1. ScGdO$_{2}$ (space group R$\bar{3}$m, no. 166): DFT (PBEsol) average volume per atom 17 Å³ per atom
2. PdLa$_{2}$Si$_{3}$ (space group Pmm2, no. 25): r²SCAN+SOC N(E) within ~0.2 eV of E$_{F}$ 0.375 states/eV per atom
3. InZnPtZr (space group F$\bar{4}$3m, no. 216): SevenNet-l3i5 (machine-learned potential) (remark: without LO-TO splitting) highest optical phonon frequency at Γ 139 cm⁻¹
4. CuZn2AlSe4 (space group I-42m): TPSSh theoretical band gap 1.9 eV
5. AuRbH$_{3}$ (space group I4/mmm, no. 139): DFT (PBEsol) average volume per atom 15 Å³ per atom
6. AlGa$_{2}$B$_{2}$P$_{5}$ (space group Cm, no. 8), lattice fixed to that of Ga$_{2}$AlB$_{2}$As$_{5}$: r²SCAN+D3(BJ) theoretical E$_{g}$ (direct) 1.227 eV
7. Ga$_{4}$Se$_{3}$S$_{5}$ (space group P1, no. 1), ε$_{biax}$ = +2.4% in the (001) plane: DFT (LDA) strain energy E$_{s}$ 4.426 meV atom⁻¹, mean in-plane stress (negative in compression) 1.367 GPa
8. BaMnWO6 (space group P312), +1% uniaxial strain along [11-20]: HSEsol largest local magnetic moment (spin contribution) 2.947 Bohr magnetons
9. VWSi$_{2}$ (space group P4mm, no. 99): DFT (PBEsol) electron-phonon resistivity at 300 K 25 μΩ·cm
10. Zn$_{3}$Pd (space group Cmcm, no. 63): SG4 theoretical band gap 0.0 eV
11. lithium thioantimonate (space group P$\bar{4}$3m, no. 215), +1% biaxial (001) strain at constant perpendicular cell length: PBEsol+D3(BJ) theoretical band gap 1.2 eV
12. Rb3Al2GaBi3H3 (space group R3): DFT (LDA) average volume per atom 26 Å³ per atom
13. Ti$_{3}$SrBa$_{2}$O$_{9}$ (space group P3m1, no. 156): rigid-ion Morse (force field) (remark: doubtful) bulk elastic modulus 164 GPa
14. TaNO (space group I41md), -4.5% biaxial strain in the (001) plane, other dimensions held: DFT (r2SCAN) lowest q = 0 optical phonon frequency ν$_{opt}$ (minus sign if imaginary) -88.40 cm⁻¹
15. Cu$_{3}$Co$_{2}$Ti$_{3}$ (space group P$\bar{6}$2m, no. 189): EAM (force field) lowest q = 0 optical phonon frequency ν$_{opt}$ (minus sign if imaginary) 53.32 cm⁻¹
16. CaPtSn (space group P4/nmm): hybrid DFT (HSE06) average volume per atom 25 Å³ per atom
17. orthorhombic ruthenium diboride, ε$_{biax}$ = +1% in the (100) plane: DFT (r2SCAN) maximum distance from B to its first-shell neighbors 1.890 Å, (100) out-of-plane strain -0.643 %
18. Al$_{2}$GaNAs$_{2}$ (space group Imm2, no. 44): hybrid DFT (HSE06) (remark: doubtful: it includes the strain energy of another functional's geometry) ΔE$_{f}$ -0.6 eV per atom
19. Au$_{5}$Sc (space group F$\bar{4}$3m, no. 216): hybrid DFT (HSE06) lowest q = 0 optical phonon frequency ν$_{opt}$ (minus sign if imaginary) -34.39 cm⁻¹
20. cerium oxytelluride (space group P$\bar{3}$m1, no. 164): DFT (PBEsol) lowest q = 0 optical phonon frequency ν$_{opt}$ (minus sign if imaginary) 106.0 cm⁻¹
21. Ni$_{2}$MgSi$_{2}$ (space group I4/mmm, no. 139): DFT (r2SCAN) theoretical band gap 0.0 eV
22. CaBa$_{2}$O$_{3}$ (space group Immm, no. 71), lattice fixed to that of Ba$_{2}$SrO$_{3}$: DD-r²SCANH theoretical E$_{g}$ (direct) 4.482 eV
23. AlZr$_{6}$In (space group P4/mmm, no. 123): hybrid DFT (HSE06) elastic stiffness constant C$_{33}$ 156.0 GPa, elastic stiffness constant C$_{44}$ 76.51 GPa, ν$_{VRH}$ 0.253, polycrystalline longitudinal sound velocity 5.229 km/s, shear sound speed (polycrystalline) 3.005 km/s, elastic Debye temperature θ$_{D}$ 357.3 K
24. potassium tantalate (space group R$\bar{3}$, no. 148): BEEF-vdW energy relative to the Pm$\bar{3}$m phase 13.27 meV atom⁻¹